Simulation summary

Formula	System	Method	Remark	Result
clean Ru(0001)	reaction Ru(acac)3 → C15H20O6Ru* + H* (by C-H scission; Ru(acac)3 = tris(acetylacetonato)ruthenium) at a full inhibitor layer of acetic acid (bound by AcOH → C2H3O2* + ½ H2; 7.6 per nm²), A = 1.57 nm² per cell	r²SCAN+rVV10	not checked against measurements; a higher saddle may lie on the way; the inhibitors move aside, over an unknown barrier	transition-state energy relative to the separated reactants 2.28 eV; activation barrier relative to the adsorbed state 2.89 eV; TS energy on the inhibited surface relative to that on the uninhibited surface, each at its best site 5.90 eV
clean Cu(111)	HfCl4 adsorbed on a full inhibitor layer of FC6H4NH2 (bound by FC6H4NH2 → C6H5NF* + ½ H2; 5.4 per nm²), A = 1.48 nm² per cell	transition-state theory on optB88-vdW//r²SCAN+rVV10	not checked against measurements; with estimated vibrations	Arrhenius E_a for molecular desorption at 250 °C 0.50 eV; base-10 logarithm of the rate constant for desorption of the intact molecule in s⁻¹ at 150 °C 10.9; base-10 logarithm of the rate constant for desorption of the intact molecule in s⁻¹ at 250 °C 12.0; base-10 logarithm of the rate constant for desorption of the intact molecule in s⁻¹ at 350 °C 12.8
methylated amorphous SiO2 with 2.8 Si-CH3/nm² and 1.4 OH/nm² (model of SiOCH)	N2H4 adsorbed on a full inhibitor layer of acetic acid (bound by AcOH + OH* → C2H3O2* + H2O; 0.7 per nm²), cell footprint 1.45 nm², gas pressure set to 10 Pa	transition-state theory on ωB97M-V//r²SCAN+rVV10	r2SCAN+rVV10 missed its lab check on layers' densities and losses; one patch of a glass that a learned potential made; the slab may have a lower form	log10 of the equilibrium fractional coverage of the molecular (non-dissociated) precursor state at 250 °C, ignoring its reactions -9.3
bare Rh(111)	reaction Ru(EtCp)2 → Ru(EtCp)* + EtCp* (Ru(EtCp)2 = bis(ethylcyclopentadienyl)ruthenium) at a full inhibitor layer of (dimethylamino)trimethylsilane (bound by SiMe3(NMe2) → SiC5H14N* + ½ H2; 2.0 per nm²), less one molecule per cell,, 0.99 nm² cell	optB88-vdW//r²SCAN+rVV10	not checked against measurements; from a constrained structure, not a true saddle; its electronic state is in doubt; r2SCAN+rVV10's magnetism here may be an artefact	transition-state energy relative to the separated reactants 0.09 eV; TS energy on the inhibited surface relative to that on the uninhibited surface, each at its best site 2.22 eV